rhombohedral Pb3Mg2S4Se (space group R-3m) was studied in r2SCAN, where its hole mass (harmonic mean over directions) equals 0.295 m_e.
trigonal Na2TeF6 (space group P312) was studied in WC (remark: doubtful), where its hole mass (harmonic mean over directions) equals 3.089 m_e.
orthorhombic MgTeMoO6 (space group P21212) was studied in EV93 (remark: doubtful), where its hole mass (harmonic mean over directions) equals 3.673 m_e.
Within r2SCAN, orthorhombic SrPbBa2O4 (space group Cmmm) (remark: doubtful) is found to have a hole mass (harmonic mean over directions) of 0.857 m_e.
An isolated sheet of rhombohedral TiP2S6 (space group R3) (layer count 2) was studied in r²SCAN+D3(BJ), where its hole mass (harmonic mean over directions) equals 1.480 m_e.
Within optB88-vdW, monoclinic Ge2Bi3SbTe8 (space group Pm) is found to have a hole mass (harmonic mean over directions) of 0.138 m_e.
tetragonal WMoSr2O8 (space group I-4m2) was studied in r2SCAN (remark: doubtful), where its hole mass (harmonic mean over directions) equals 8.258 m_e.
An isolated sheet of hexagonal SnAt2 (space group P63mc) (layer count 2) was studied in rVV10, where its hole mass (harmonic mean over directions) equals 0.904 m_e.